transition-state theory on rev-vdW-DF2//r2SCAN+rVV10 predicts that the ligand transfer F* + BCl3 → Cl* + BFCl2, which hands Cl to a top Al atom (originally bonded to 3 N and 3 F) on AlN(0001) at θ(F) = 0.75 ML with respect to top-layer Al (1.33 nm² surface cell) (remark: r2SCAN+rVV10 missed its lab check on barriers; a higher saddle may lie on the way; the polar slab has an unscreened field; the products lie above the transition state) has a log10 of the surface reaction rate constant in s⁻¹ at 150 °C, from the adsorbed state of 6.5, a log10 of the surface reaction rate constant in s⁻¹ at 250 °C, from the adsorbed state of 7.8 and a log10 of the surface reaction rate constant in s⁻¹ at 350 °C, from the adsorbed state of 8.7.
transition-state theory on RPBE//r2SCAN+rVV10 gives the etch step (*GeH)(*Si)2Si(OH) + HF(g) + HF(g) → (*GeH)(*Si)2SiF + HF(g) + H2O(g) (HF replacing OH, with a second HF as the proton's relay) on Si₀.₅Ge₀.₅(100) fully covered by OH–Si–Ge–H dimers, with the adsorbates on alternating sides of the row (scission of the 1.66 Å bond at the Si center initially coordinated by one O (1.66 Å), two Si (2.35, 2.36 Å) and one Ge (2.47 Å), 1.22 nm² cell) (remark: r2SCAN+rVV10 missed its lab check on barriers; one random arrangement of the alloy) a log10 k (k in s⁻¹, reaction from the adsorbed state, 25 °C) of -5.4, a log10 k (k in s⁻¹, reaction from the adsorbed state, 250 °C) of 1.9 and a log10 k (k in s⁻¹, reaction from the adsorbed state, 600 °C) of 5.7.
transition-state theory on RPBE//r2SCAN+rVV10 predicts that the etch step *NbF4 + *F → NbF5(g) (the Nb is an adatom, and takes F from the terrace) on Nb(110) with 0.8 F per nm² on its terrace (1.23 nm² cell) (remark: not checked against measurements; a higher saddle may lie on the way; the products lie above the transition state) has a log10(k/s⁻¹) for barrier crossing at 25 °C of -2.2, a log10(k/s⁻¹) for barrier crossing at 250 °C of 4.1 and a log10(k/s⁻¹) for barrier crossing at 600 °C of 7.5.
transition-state theory on RPBE//r2SCAN+rVV10 predicts that the reaction H* + H* → H2(g) (recombinative desorption) at two top atoms that face each other across a trough (Ge-H and Ge-H) on H-covered Ge(110) (1.36 nm² cell) (remark: r2SCAN+rVV10 missed its lab check on barriers) has a log10(k/s⁻¹) at 300 °C of 1.5, a log10(k/s⁻¹) at 400 °C of 3.5 and a log10(k/s⁻¹) at 500 °C of 5.0.